{"formula": "Cu1 Fe1 Hf2", "sg": "Fm3̄m", "case": "(110) face, 6.7-Å-thick slab", "xc": "r2SCAN+rVV10", "magnetic moment per atom [μB per atom]": 0.07}
{"formula": "Mn1 P2 Rb2 S6", "sg": "P2₁/c", "case": "(010) face, 12.2-Å-thick slab", "xc": "LDA", "VBM depth below vacuum [eV]": 4.17}